r²SCAN on r²SCAN+rVV10 geometries predicts that intact adsorbed BuSH on Mo(110)-(2×1) with 0.5 ML of O in threefold hollow sites (coverage = 0.89/nm2) (remark: at best metastable, as a reacted form is lower) has a work function (WF) of the surface with the adsorbed species of 4.08 eV.
r²SCAN on r²SCAN+rVV10 geometries gives intact adsorbed AlMeCl2 on bare NiAl(110) (coverage 1.08 per nm²) a work function (WF) of the surface with the adsorbed species of 4.97 eV.